At the ωB97X-D3(BJ) level, gaseous ZrCl3(OCH2CF3)⁺ (doublet, rearranged, cation of: trichloro(2,2,2-trifluoroethoxo)zirconium) shows a smallest Zr–Cl separation of 2.281 Å and a Zr–O separation of 1.896 Å.